DFT results

| formula | functional | result |
|---|---|---|
| P4/nmm PbClF(001) on C2/m Al2O3(100) | r2SCAN+rVV10 with HSE06 band edges | valence band offset Ev(PbClF) − Ev(Al2O3) -0.562 eV; conduction band offset Ec(PbClF) − Ec(Al2O3) -2.91 eV |
| fcc Cu(100) on tetragonal Ti4O5(001) | r2SCAN+rVV10 | W_sep 1.80 J/m^2; minimum atom–atom distance between film and substrate 2.35 Å; work function of Cu minus that of Ti4O5 2.54 eV |
| orthorhombic GeS(001) on cubic TiCoSb(110) | r2SCAN+rVV10 | W_sep 1.57 J/m^2; minimum atom–atom distance between film and substrate 2.20 Å; interface dipole 0.447 eV |
| cubic SrTe(100) on trigonal SiO2(01-11) | r2SCAN+rVV10 | W_sep 0.508 J/m^2; minimum atom–atom distance between film and substrate 2.24 Å; interface dipole -0.833 eV |